| Formula | Space group | Case | Method | Remark | Result |
|---|---|---|---|---|---|
| Al4As6In3Sb | Cm | - | HSEsol | - | atomic volume 25.3 Å³ per atom |
| La2W4SiGe3C2 | I4mm | +1.6% uniaxial strain along [110], other dimensions held | DFT-r2SCAN | - | computed E_gap 0.00 eV |
| Br5Cs2HfI | I4mm | +2% axial strain in the [110] direction | DFT-r2SCAN | without LO-TO splitting | top zone-centre optical mode 196 1/cm |
| GaNaO4Si | I-4 | - | DFT (LDA) | - | elastic stiffness coefficient c33 46.06 GPa; elastic stiffness coefficient c44 33.95 GPa; Poisson's ratio (Voigt–Reuss–Hill average) 0.310; polycrystalline longitudinal sound velocity 4.859 km/s; isotropic aggregate VS 2.551 km/s; θD from the mean sound velocity 363.4 K |